Computed values

Compound & Case & Method & Remark & Net s spin on the atom (in its PAW sphere) [electrons] & Net p spin on the atom (in its PAW sphere) [electrons] & Net d spin on the atom (in its PAW sphere) [electrons] \\
\hline
low-density a-InGaZnO$_4$ (ρ = 5.24 g/cm³) & Zn atom (neighbours O at 1.93, 2.06, 2.18 and 2.30 Å; H at 1.78 Å; nearest metal Zn at 2.82 Å; 1.78 Å from the defect) at an O vacancy holding one H (charge 0; as H on metal; the missing O was bonded to 1 Ga and 2 Zn; nearest metals Ga at 1.8 Å, Zn at 1.9 Å, Zn at 2.1 Å, Zn at 2.8 Å and Zn at 3.8 Å) & LAK on r2SCAN geometries & a learned potential made the glass; it may ionize in a larger cell; this form is never the stable one in HSE06 & 0.012 & 0.010 & 0.006 \\